polar o-HfO₂ with 12.5% of the cations replaced by Gd and 3.12% of the O sites left vacant as compensation, (111) epitaxial film, biaxial strain of 0%, alloy modelled by one Hf₂₈Gd₄O₆₂ SQS, spatially uniform switching by oxygen transit through the metal planes, via Pbcm / GGA-PBEsol (remark: the same calculation in r2SCAN+rVV10 missed its lab check; real films switch at far lower fields) / E_c,int from the path's maximum slope, forward direction: 23.4 MV/cm / E_c (intrinsic, max. path slope, backward): 28.9 MV/cm
amorphous In-Zn-O with In:Zn = 1:3, O atom (bonded to 1 In and 3 Zn; 3.28 Å from the defect) (the lower in shift of 2 such) at an O vacancy with one H 3.7 Å away (charge -1; as H on metal; the missing O was bonded to 4 Zn; the metals nearest to the vacant site are Zn at 1.3 Å, Zn at 1.7 Å, Zn at 1.7 Å, Zn at 2.8 Å and In at 3.3 Å) / r²SCAN (remark: not checked against measurements; a learned potential made the glass; it may ionize in a larger cell; metals trap two of the electrons, and in HSE06 such forms are almost never as stable as charge +1; includes a lasting rearrangement of the glass; without the cell's charged background, about 0.2 eV higher per unit of positive charge; with the core hole its sign may differ) / initial-state O 1s core-level binding energy shift relative to the O average in the defect-free film: -0.46 eV / change in the atom's initial-state O 1s binding energy on introducing the defect: -0.08 eV
monoclinic ZrO₂ (P2₁/c), nearest-neighbor Hf_Zr–Ti_Zr pair, charge -2, spin 1, about C1 symmetry, nucleus: Zr with 7 O at 1.98 to 2.32 Å, 3.93 Å from the atom with the most spin / PBEsol on HSE06 geometries (remark: hardly checked against measurements for such a metal; the isotropic part lacks core polarization) / ⁹¹Zr dipolar hyperfine term T (A∥ = a_iso + 2T): 0.61 MHz
Si, nearest-neighbor Al_Si–V_Si pair, ground-state configuration in each charge state / HSE (remark: the spin is unsure) / relaxation volume ΔV_rel of the -1 charge state, Fermi energy at the valence band edge: -20.2 Å3 / relaxation volume of the defect with charge -1, electron chemical potential at the CBM: -17.3 Å3 / ∂E^f/∂ε_biax, (001) plane, tensile ε > 0, q = -1, E_F = VBM: 155 meV/% / lowest slope of formation energy vs. tensile strain among defect orientations, uniaxial stress along [110], charge -1, Fermi level at the valence band maximum: 12 meV/% / max. dE_f/dε over orientations (uniaxial stress ∥ [110], tensile ε > 0, q = -1, E_F = E_VBM): 133 meV/%